Simulation summary

## ($\bar{1}$11)-oriented monoclinic HfO$_{2}$ with a hydroxylated surface holding 2.3 terminal OH, 2.3 bridged OH and 2.3 H$_{2}$O per square nanometre, N atom (in C6H18N3Sn; bonded to 2 C and Sn) of the adsorbed product of the step O-H* + Sn(NMe2)4 → O-Sn(NMe2)3* + HNMe2, adsorption density 0.76 nm⁻²
PBEsol ΔSCF on r²SCAN+rVV10 geometries results
remark: not checked against measurements; the product may have lower forms
N 1s binding energy shift with respect to N bound to 2 C and one Sn in gas-phase TDMASn: -1.03 eV

## wurtzite GaN [P63mc], Mg on Ga's site next to Sn on Ga's site, charge 0, atom: N with 2 Ga at 1.93 Å, 1 Sn at 2.01 Å and 1 Mg at 2.06 Å, 2.0 Å from the defect
HSE06 ΔSCF on r²SCAN geometries results
remark: such values missed their lab check
N 1s core-level shift (CLS) referenced to the ideal bulk crystal: -0.17 eV

## pseudomorphic Al$_{0.25}$Ga$_{0.75}$N/GaN(0001), N atom (bonded to 1 Al at 1.89 Å and 3 Ga at 1.95 to 1.96 Å; 3.3 Å from the defect's centre; 4.1 Å into the Al0.25Ga0.75N from the interface at the N face (000-1) of GaN) at an N vacancy (charge 0; spin moment 1 μB; 4.1 Å into the Al0.25Ga0.75N from the interface at the N face (000-1) of GaN) in a stack
HSE06 ΔSCF results
remark: atoms' shifts narrowly missed their lab check; one small model of the interface; the alloy is an ordered stand-in; the mean of any spin-split line; includes this model's interface dipole
N 1s XPS chemical shift relative to the average binding energy inside defect-free GaN: -0.25 eV

## nitrided Si(001)/SiO$_{2}$ stack, N atom (bonded to 3 Si at 1.73 to 1.75 Å; 2.7 Å from the defect's centre; 0.3 Å into the amorphous SiO2 from the interface) at a regular Si-Si bond with added O (charge 0; 1.1 Å into the Si from the interface) in a stack
r²SCAN ΔSCF on HSE06 geometries results
remark: atoms' shifts narrowly missed their lab check; one small model of the interface
ΔBE (N 1s, same atom, with defect minus without): -0.03 eV

## α-cristobalite SiO2(101) with 4.9 single silanols per nm², N atom (in C8H12HfNO2; bonded to 2 C and Hf) of the adsorbed product of the step O-Hf(C5H5)(NMe2)2* + HCOOH → O-Hf(C5H5)(NMe2)(O2CH)* + HNMe2 (earlier: HfCp(NMe2)3 binds at O-H and loses NMe2 as HNMe2), coverage 0.61 per nm²
HSE06 ΔSCF on r²SCAN+rVV10 geometries results
remark: not checked against measurements; the product may have lower forms
core-level shift of N 1s, referenced to N bonded to 2 C and Hf in isolated HfCp(NMe2)3, mean of 3 such atoms: 0.31 eV

## bare wurtzite ZnO(10-10), N atom (in C2H6N; bonded to 2 C, and to 2 Zn of the surface) of the adsorbed product of the step ZrCp(NMe2)3 → Zr(C5H5)(NMe2)2* + NMe2*, coverage 0.75 per nm²
r²SCAN ΔSCF on r²SCAN+rVV10 geometries results
remark: not checked against measurements; the product may have lower forms
ΔE$_{B}$(N 1s) referenced to the mean of 3 N atoms bonded to 2 C and Zr in gas-phase CpZr(NMe2)3: 0.03 eV
initial-state part of the N 1s shift (relative to N bonded to 2 C and Zr in gaseous ZrCp(NMe2)3, a mean over 3 such atoms): 1.18 eV
final-state (screening) part of the N 1s shift (relative to N bonded to 2 C and Zr in gaseous ZrCp(NMe2)3, a mean over 3 such atoms): -1.15 eV

## clean (0001) surface of β-Si$_{3}$N$_{4}$, N atom (bonded to C and Ta) of intact adsorbed Ta(NtBu)(NEt2)3, adsorption density 0.67 nm⁻²
HSE06 ΔSCF on r²SCAN+rVV10 geometries results
remark: not checked against measurements; the surface is metastable, as it has a lower form
core-level N 1s binding-energy shift (relative to N bonded to C and Ta in gaseous Ta(NtBu)(NEt2)3): 1.51 eV

## amorphous InGaZnO$_{4}$ with 6.9 OH groups/nm², N atom (bonded to 2 C and Hf; one of 2 alike) of intact adsorbed HfCp(NMe2)3, adsorption density 0.86 nm⁻²
HSE06 ΔSCF on r²SCAN+rVV10 geometries results
remark: not checked against measurements; one small patch, and a learned potential made the glass; the surface is metastable, as it has a lower form
core-level shift of N 1s, referenced to N bonded to 2 C and Hf in isolated HfCp(NMe2)3, mean of 3 such atoms: -0.25 eV

## hydroxylated cubic bixbyite In$_{2}$O$_{3}$(111) (3.4 bridging OH/nm²), N atom (in C12H33HfN4; bonded to 2 C and Hf; N-C 1.45 to 1.46 Å, N-Hf 2.07 Å; one of 2 alike) of reacted Hf(NEtMe)4 (turned into C12H33HfN4 (with H from the slab, on O)), adsorption density 0.56 nm⁻²
r²SCAN ΔSCF on r²SCAN+rVV10 geometries results
remark: not checked against measurements; other products may be lower
N 1s binding energy shift vs. N bound to 2 C and Hf in gaseous TEMAH: -0.53 eV
initial-state contribution to the N 1s core-level shift relative to N bonded to 2 C and Hf in gas-phase Hf(NEtMe)4: 0.23 eV
N 1s BE shift due to core-hole screening, relative to N coordinated by 2 C and Hf in gas-phase TEMAH: -0.76 eV

## Si(100)-(2×1), with one OH and one H on each dimer, and every OH on the same side of the row, N atom (in C11H24N3Zr; bonded to H, 2 C and Zr) of reacted ZrCp(NMe2)3 (turned into C11H24N3Zr (with H from the slab, on O)), coverage 0.85 per nm²
HSE06 ΔSCF on r²SCAN+rVV10 geometries results
remark: not checked against measurements; the surface is metastable, as it has a lower form; other products may be lower
ΔE$_{B}$(N 1s) referenced to the mean of 3 N atoms bonded to 2 C and Zr in gas-phase CpZr(NMe2)3: 1.98 eV

## slab of GaN with Si$_{3}$N$_{4}$-covered polar faces, N atom (bonded to 4 Ga at 1.93 to 1.97 Å; 3.2 Å from the defect's centre; 5.9 Å into the GaN from the interface at the N face (000-1) of GaN) at an N vacancy (charge -1; 6.0 Å into the GaN from the interface at the N face (000-1) of GaN) in a stack
HSE06 ΔSCF results
remark: atoms' shifts narrowly missed their lab check; one small model of the interface
ΔBE (N 1s, same atom, with defect minus without): -0.64 eV